HSE06 run on V_N near the SiO2/Si3N4 interface, distance to interface 2 = 5.0 Å, in a-Si3N4, Si coordination number 3 (remark: one site in one model; a metastable level; this method missed its lab check) finished: ε(+1/0) − E_VBM, a-Si3N4 = 2.02 eV, EC − Et (+1/0, a-Si3N4) = 2.43 eV, ε(+1/0) − E_VBM, a-SiO2 = 4.36 eV, EC − Et (+1/0, a-SiO2) = 3.12 eV